Simulation summary

YMg$_5$ in P2$_1$/m, monoclinic
functional: r2SCAN
formation enthalpy: -0.06 eV per atom

Sr$_{15}$LaAcHf$_{15}$O$_{48}$ in P1, triclinic
functional: r²SCAN0
formation enthalpy: -3.67 eV per atom

tetragonal scheelite BiVO4 in I41/a
functional: r²SCAN+U
formation enthalpy: -2.04 eV per atom

Na$_2$PtAu$_3$ in R$\bar{3}$m, rhombohedral
functional: r2SCAN
formation enthalpy: -0.39 eV per atom